LaCdSbO (space group P4/nmm, No. 129) / r2SCAN+rVV10 / formation energy per atom -1.94 eV atom⁻¹
MgSO3·6H2O (space group R3, No. 146) / r2SCAN+rVV10 / formation energy per atom -1.30 eV atom⁻¹ [experiment: formation enthalpy = -2816.1 kJ/mol for MgSO3(H2O)6 (298 K)]
Na3MgNbO5 (space group P2/c, No. 13) / r2SCAN meta-GGA / formation energy per atom -2.52 eV atom⁻¹
Mg4CdS5 (space group C2/m, No. 12) / r2SCAN+rVV10 / formation energy per atom -1.50 eV atom⁻¹
KCuSeF (space group P4/nmm, No. 129) / r2SCAN meta-GGA / formation energy per atom -1.46 eV atom⁻¹
Cs2CuHgF6 (space group I4/mmm, No. 139) / r2SCAN meta-GGA / formation energy per atom -2.29 eV atom⁻¹
Ir2MnGe (space group Fm-3m, No. 225) / r2SCAN meta-GGA / formation energy per atom -0.31 eV atom⁻¹
NiMnF6 (space group R-3, No. 148) / PBE+U / formation energy per atom -2.46 eV atom⁻¹
Lu(SeO3)F (space group P21/m, No. 11) / r2SCAN meta-GGA / formation energy per atom -2.54 eV atom⁻¹
GdLuO3 (space group Pnma, No. 62) / DFT (PBE) / formation energy per atom -3.43 eV atom⁻¹
MnVSe2 (space group Pnnm, No. 58) / r2SCAN meta-GGA / formation energy per atom -0.98 eV atom⁻¹
Cs2KMoF6 (space group Fm-3m, No. 225) / r2SCAN meta-GGA / formation energy per atom -2.95 eV atom⁻¹